formula & symmetry & theory & remark & formation enthalpy [eV/atom] \\
\hline
CdPbSSe & Cm, #8 & rSCAN & doubtful: it includes the strain energy of another functional's geometry & -0.62 \\
Co3TeO6 & P-1, #2 & PBE+U & - & -1.42 \\